TaCrIr2 in P4/mmm, No. 123 was studied in r2SCAN, where its electron occupation of the 5d subshell per tantalum atom equals 3.9, its band center ε_5d − EF of occupied Ta states equals -3.60 eV, its electron occupation of the 3d subshell per chromium atom equals 4.9, its band center ε_3d − EF of occupied Cr states equals -2.20 eV, its electron occupation of the 5d subshell per iridium atom equals 7.9 and its band center ε_5d − EF of occupied Ir states equals -3.50 eV.